{"compound": "Sr3ErRhO6", "space_group": "No. 167", "system": "evaluated at temperature T = 600 K", "method": "r²SCAN", "lattice thermal conductivity within one 100 nm grain (a) [W/(m K)]": 1.9, "lattice thermal conductivity within one 100 nm grain (b) [W/(m K)]": 1.9, "lattice thermal conductivity within one 100 nm grain (c) [W/(m K)]": 3.3}
{"compound": "SrCaMgSi2O7", "space_group": "No. 4", "system": "evaluated at temperature T = 300 K", "method": "r²SCAN", "lattice thermal conductivity within one 100 nm grain (a) [W/(m K)]": 0.91, "lattice thermal conductivity within one 100 nm grain (b) [W/(m K)]": 1.5, "lattice thermal conductivity within one 100 nm grain (c) [W/(m K)]": 1.5}
{"compound": "SrZnSb", "space_group": "No. 12", "system": "evaluated at temperature T = 300 K", "method": "r2SCAN+rVV10", "lattice thermal conductivity within one 100 nm grain (a) [W/(m K)]": 2.2, "lattice thermal conductivity within one 100 nm grain (b) [W/(m K)]": 1.7, "lattice thermal conductivity within one 100 nm grain (c) [W/(m K)]": 1.1}
{"compound": "Ag2SiTe3", "space_group": "No. 36", "system": "evaluated at temperature T = 300 K", "method": "r2SCAN+rVV10", "lattice thermal conductivity within one 100 nm grain (a) [W/(m K)]": 0.38, "lattice thermal conductivity within one 100 nm grain (b) [W/(m K)]": 0.41, "lattice thermal conductivity within one 100 nm grain (c) [W/(m K)]": 0.42}
{"compound": "Na2Zn2Si2O7", "space_group": "No. 40", "system": "evaluated at temperature T = 600 K", "method": "r²SCAN", "lattice thermal conductivity within one 100 nm grain (a) [W/(m K)]": 1.5, "lattice thermal conductivity within one 100 nm grain (b) [W/(m K)]": 1.2, "lattice thermal conductivity within one 100 nm grain (c) [W/(m K)]": 1.4}
{"compound": "IrWO6", "space_group": "P21/c", "system": "at 600 K", "method": "r²SCAN", "remark": "metallic, and in good metals electrons carry most of the heat; the lattice part leaves out scattering by electrons, so may be too high", "lattice thermal conductivity within one 100 nm grain (a) [W/(m K)]": 5.7, "lattice thermal conductivity within one 100 nm grain (b) [W/(m K)]": 5.9, "lattice thermal conductivity within one 100 nm grain (c) [W/(m K)]": 6.3}
{"compound": "trizinc diarsenate (Zn3(AsO4)2)", "space_group": "No. 14", "system": "evaluated at temperature T = 300 K", "method": "r²SCAN", "lattice thermal conductivity within one 100 nm grain (a) [W/(m K)]": 1.4, "lattice thermal conductivity within one 100 nm grain (b) [W/(m K)]": 0.95, "lattice thermal conductivity within one 100 nm grain (c) [W/(m K)]": 1.1}
{"compound": "La3BiO3", "space_group": "No. 12", "system": "evaluated at temperature T = 300 K", "method": "r²SCAN", "lattice thermal conductivity within one 100 nm grain (a) [W/(m K)]": 1.3, "lattice thermal conductivity within one 100 nm grain (b) [W/(m K)]": 2.4, "lattice thermal conductivity within one 100 nm grain (c) [W/(m K)]": 1.2}
{"compound": "Ca2PtN2", "space_group": "No. 139", "system": "evaluated at temperature T = 600 K", "method": "r²SCAN", "lattice thermal conductivity within one 100 nm grain (a) [W/(m K)]": 2.8, "lattice thermal conductivity within one 100 nm grain (b) [W/(m K)]": 2.8, "lattice thermal conductivity within one 100 nm grain (c) [W/(m K)]": 3.8}
{"compound": "Ca2HfO4", "space_group": "Pbca", "system": "at 300 K", "method": "r²SCAN", "lattice thermal conductivity within one 100 nm grain (a) [W/(m K)]": 4.0, "lattice thermal conductivity within one 100 nm grain (b) [W/(m K)]": 3.8, "lattice thermal conductivity within one 100 nm grain (c) [W/(m K)]": 3.2}
{"compound": "CsHoZnTe3", "space_group": "No. 63", "system": "evaluated at temperature T = 300 K", "method": "r2SCAN+rVV10", "lattice thermal conductivity within one 100 nm grain (a) [W/(m K)]": 1.5, "lattice thermal conductivity within one 100 nm grain (b) [W/(m K)]": 0.38, "lattice thermal conductivity within one 100 nm grain (c) [W/(m K)]": 0.95}
{"compound": "MnGaSe3", "space_group": "No. 36", "system": "evaluated at temperature T = 300 K", "method": "r2SCAN+rVV10", "remark": "metallic, and in good metals electrons carry most of the heat; the lattice part leaves out scattering by electrons, so may be too high", "lattice thermal conductivity within one 100 nm grain (a) [W/(m K)]": 4.5, "lattice thermal conductivity within one 100 nm grain (b) [W/(m K)]": 0.41, "lattice thermal conductivity within one 100 nm grain (c) [W/(m K)]": 3.2}
{"compound": "wurtzite boron monoarsenide", "space_group": "No. 186", "system": "evaluated at temperature T = 300 K", "method": "r²SCAN", "lattice thermal conductivity within one 100 nm grain (a) [W/(m K)]": 100, "lattice thermal conductivity within one 100 nm grain (b) [W/(m K)]": 100, "lattice thermal conductivity within one 100 nm grain (c) [W/(m K)]": 94}
{"compound": "Cs2IrTe3O12", "space_group": "C2/m", "system": "at 600 K", "method": "r²SCAN", "lattice thermal conductivity within one 100 nm grain (a) [W/(m K)]": 1.4, "lattice thermal conductivity within one 100 nm grain (b) [W/(m K)]": 1.6, "lattice thermal conductivity within one 100 nm grain (c) [W/(m K)]": 1.5}
{"compound": "LaHICl", "space_group": "No. 186", "system": "evaluated at temperature T = 600 K", "method": "r2SCAN+rVV10", "lattice thermal conductivity within one 100 nm grain (a) [W/(m K)]": 2.9, "lattice thermal conductivity within one 100 nm grain (b) [W/(m K)]": 2.9, "lattice thermal conductivity within one 100 nm grain (c) [W/(m K)]": 0.33}
{"compound": "ZrGe2O6", "space_group": "No. 162", "system": "evaluated at temperature T = 300 K", "method": "r²SCAN", "lattice thermal conductivity within one 100 nm grain (a) [W/(m K)]": 11, "lattice thermal conductivity within one 100 nm grain (b) [W/(m K)]": 11, "lattice thermal conductivity within one 100 nm grain (c) [W/(m K)]": 9.6}
{"compound": "CsV3O6(SeO3)2", "space_group": "No. 173", "system": "evaluated at temperature T = 600 K", "method": "r²SCAN", "lattice thermal conductivity within one 100 nm grain (a) [W/(m K)]": 1.4, "lattice thermal conductivity within one 100 nm grain (b) [W/(m K)]": 1.4, "lattice thermal conductivity within one 100 nm grain (c) [W/(m K)]": 0.66}
{"compound": "BiGaAlSe4", "space_group": "P4/nnc", "system": "at 600 K", "method": "r2SCAN+rVV10", "lattice thermal conductivity within one 100 nm grain (a) [W/(m K)]": 0.81, "lattice thermal conductivity within one 100 nm grain (b) [W/(m K)]": 0.81, "lattice thermal conductivity within one 100 nm grain (c) [W/(m K)]": 1.6}
{"compound": "Ag2Zn(CO3)2", "space_group": "No. 148", "system": "evaluated at temperature T = 300 K", "method": "r²SCAN", "lattice thermal conductivity within one 100 nm grain (a) [W/(m K)]": 1.3, "lattice thermal conductivity within one 100 nm grain (b) [W/(m K)]": 1.3, "lattice thermal conductivity within one 100 nm grain (c) [W/(m K)]": 0.82}
{"compound": "Ni2CoTeO6", "space_group": "No. 146", "system": "evaluated at temperature T = 600 K", "method": "r2SCAN+U", "lattice thermal conductivity within one 100 nm grain (a) [W/(m K)]": 3.7, "lattice thermal conductivity within one 100 nm grain (b) [W/(m K)]": 3.7, "lattice thermal conductivity within one 100 nm grain (c) [W/(m K)]": 3.5}
{"compound": "V2MoSiO6", "space_group": "No. 1", "system": "evaluated at temperature T = 600 K", "method": "r2SCAN+U", "lattice thermal conductivity within one 100 nm grain (a) [W/(m K)]": 4.1, "lattice thermal conductivity within one 100 nm grain (b) [W/(m K)]": 4.2, "lattice thermal conductivity within one 100 nm grain (c) [W/(m K)]": 4.7}
{"compound": "Li4Sr3Si2N6", "space_group": "No. 12", "system": "evaluated at temperature T = 600 K", "method": "r²SCAN", "lattice thermal conductivity within one 100 nm grain (a) [W/(m K)]": 1.7, "lattice thermal conductivity within one 100 nm grain (b) [W/(m K)]": 1.6, "lattice thermal conductivity within one 100 nm grain (c) [W/(m K)]": 1.9}
{"compound": "cesium metazirconate (Cs2ZrO3)", "space_group": "No. 63", "system": "evaluated at temperature T = 300 K", "method": "r²SCAN", "lattice thermal conductivity within one 100 nm grain (a) [W/(m K)]": 0.66, "lattice thermal conductivity within one 100 nm grain (b) [W/(m K)]": 0.90, "lattice thermal conductivity within one 100 nm grain (c) [W/(m K)]": 3.1}
{"compound": "terbium oxysulfide (Tb2O2S)", "space_group": "No. 164", "system": "evaluated at temperature T = 600 K", "method": "r²SCAN", "lattice thermal conductivity within one 100 nm grain (a) [W/(m K)]": 5.9, "lattice thermal conductivity within one 100 nm grain (b) [W/(m K)]": 5.9, "lattice thermal conductivity within one 100 nm grain (c) [W/(m K)]": 3.1}
{"compound": "Y2CSe", "space_group": "R-3m", "system": "at 300 K", "method": "r²SCAN", "lattice thermal conductivity within one 100 nm grain (a) [W/(m K)]": 7.0, "lattice thermal conductivity within one 100 nm grain (b) [W/(m K)]": 7.0, "lattice thermal conductivity within one 100 nm grain (c) [W/(m K)]": 6.5}
{"compound": "CrSnSe3", "space_group": "No. 11", "system": "evaluated at temperature T = 300 K", "method": "r2SCAN+rVV10", "remark": "metallic, and in good metals electrons carry most of the heat; the lattice part leaves out scattering by electrons, so may be too high", "lattice thermal conductivity within one 100 nm grain (a) [W/(m K)]": 2.4, "lattice thermal conductivity within one 100 nm grain (b) [W/(m K)]": 4.2, "lattice thermal conductivity within one 100 nm grain (c) [W/(m K)]": 0.38}
{"compound": "marcasite-type OsP2", "space_group": "Pnnm", "system": "at 600 K", "method": "r²SCAN", "lattice thermal conductivity within one 100 nm grain (a) [W/(m K)]": 9.7, "lattice thermal conductivity within one 100 nm grain (b) [W/(m K)]": 10, "lattice thermal conductivity within one 100 nm grain (c) [W/(m K)]": 11}
{"compound": "ZnInMoO4", "space_group": "No. 74", "system": "evaluated at temperature T = 300 K", "method": "r2SCAN+U", "lattice thermal conductivity within one 100 nm grain (a) [W/(m K)]": 9.6, "lattice thermal conductivity within one 100 nm grain (b) [W/(m K)]": 7.9, "lattice thermal conductivity within one 100 nm grain (c) [W/(m K)]": 8.7}
{"compound": "NaNbSe2", "space_group": "P63/mmc", "system": "at 300 K", "method": "r²SCAN", "lattice thermal conductivity within one 100 nm grain (a) [W/(m K)]": 7.9, "lattice thermal conductivity within one 100 nm grain (b) [W/(m K)]": 7.9, "lattice thermal conductivity within one 100 nm grain (c) [W/(m K)]": 3.2}
{"compound": "NdTm3S6", "space_group": "No. 11", "system": "evaluated at temperature T = 300 K", "method": "r²SCAN", "lattice thermal conductivity within one 100 nm grain (a) [W/(m K)]": 1.6, "lattice thermal conductivity within one 100 nm grain (b) [W/(m K)]": 3.3, "lattice thermal conductivity within one 100 nm grain (c) [W/(m K)]": 2.1}
{"compound": "tantalum(IV) oxide (TaO2)", "space_group": "No. 88", "system": "evaluated at temperature T = 600 K", "method": "r²SCAN", "lattice thermal conductivity within one 100 nm grain (a) [W/(m K)]": 3.1, "lattice thermal conductivity within one 100 nm grain (b) [W/(m K)]": 3.1, "lattice thermal conductivity within one 100 nm grain (c) [W/(m K)]": 4.4}
{"compound": "ReAlGe", "space_group": "I4mm", "system": "at 300 K", "method": "r²SCAN", "lattice thermal conductivity within one 100 nm grain (a) [W/(m K)]": 13, "lattice thermal conductivity within one 100 nm grain (b) [W/(m K)]": 13, "lattice thermal conductivity within one 100 nm grain (c) [W/(m K)]": 11}